Calculated properties

formula & case & theory & remark & relaxation energy (charge 0, from the geometry of charge -1) [eV] \\
\hline
ZnTe & Cl_Te, net spin moment: 1 μB for charge 0, 0 μB for charge -1 & HISS & one charge is never the lowest (negative U); such values missed their lab check & 0.72 \\